Computed values

Calculations on the previously adsorbate-free (110) face of rutile-structure SnO2 loaded with 3.1 HCl per square nanometer (1.29 nm² supercell) with r2SCAN+rVV10 (remark: sensitive to the slab's thickness) yield a modification-induced vacuum level shift, measured against the potential deep inside the slab of 0.01 eV.

With HSE06 on r2SCAN geometries, we obtain for a hydroxyl's O at interstitial H (charge +1) in amorphous InGaZnO_x (In/Ga/Zn molar ratio 2/2/1) (remark: such values missed their lab check; a learned potential made the glass; some sites include a lasting rearrangement of the glass) a mean absolute nuclear quadrupole coupling constant C_Q of oxygen-17 across 32 sites of 5.63 MHz, an unsigned ¹⁷O QCC (C_Q), min. over 32 sites of 2.83 MHz, an unsigned ¹⁷O QCC (C_Q), max. over 32 sites of 7.39 MHz, a ¹⁷O C_Q magnitude std. dev. (1σ, 32 sites) of 0.94 MHz, a size of the quadrupole coupling C_Q of ¹⁷O (mean over the 3 sites where it's bonded to 2 Ga) of 5.89 MHz and an absolute value of C_Q(¹⁷O), averaged over the 3 sites with 1 Ga + 1 Zn coordination of 6.44 MHz.

With ωB97M-V//ωB97X-D3(BJ), we obtain for the gas-phase dissociation ZrCl2(NMe2)2⁺ → ZrCl2(NMe2)⁺ + NMe2 (remark: not checked against measurements) a dissociation energy (T = 0 K) of 2.74 eV.

With ωB97M-V with measured sublimation enthalpies, we obtain for the reaction Mo(CH2CHCH2)Cp(CO)2(g) + 4 HCHO(g) → Mo(s) + 4 C2H2(g) + 6 CO(g) + 5 H2(g) (remark: this method missed its lab check) a ΔH_298K for the reaction of 8.66 eV.

Calculations on gaseous SbF4 (name: antimony tetrafluoride) with binary-encounter-Bethe (BEB) theory on Hartree-Fock orbitals with an ωB97M-V threshold (remark: not checked against measurements) yield a total electron-impact ionization cross section Q_ion(12 eV) of 0.0193 Å², a total electron-impact ionization cross section Q_ion(15 eV) of 0.134 Å², a total electron-impact ionization cross section Q_ion(20 eV) of 0.584 Å², a total electron-impact ionization cross section Q_ion(30 eV) of 2.65 Å², a total electron-impact ionization cross section Q_ion(50 eV) of 5.02 Å² and a total electron-impact ionization cross section Q_ion(70 eV) of 6.08 Å².

With RPBE on r2SCAN geometries, we obtain for the intrinsic stacking fault on (111) in a random fcc Ir0.667Ru0.333 alloy (without segregation) (remark: the same calculation in r2SCAN missed its lab check) a γ_SF of 131 mJ/m².

With ωB97M-V/SMD//B3LYP-D4 with no outer waters, we obtain for the aqueous conversion of [Ce(NO3)(H2O)8]²⁺ (capped square antiprismatic, doublet, ligand bound by 1 O) to [Ce(NO3)(H2O)7]²⁺ (capped square antiprismatic, doublet, ligand bound by 2 O) (balanced by liquid water; ligand, in any protonation state: nitrate) (remark: not checked against measurements) a standard free energy change ΔG° at 25 °C of -13.2 kJ/mol.

Calculations on the reaction O-H* + Ru(tmm)(CO)3 → O-Ru(CO)3(tmm·H)* (Ru(tmm)(CO)3 = tricarbonyl(trimethylenemethane)ruthenium) at a full inhibitor layer of butanethiol (bound by BuSH + OH* → C4H9S* + H2O; 3.0 per nm²), less one molecule per cell, on hydroxylated m-ZrO2(-111) with 4.5 × 10¹⁴ bridging OH/cm² (surface cell area 1.33 nm²) with optB88-vdW//r2SCAN+rVV10 (remark: not checked against measurements; other bonds change too) yield an energy of the adsorbed products relative to the separated reactants of -0.40 eV.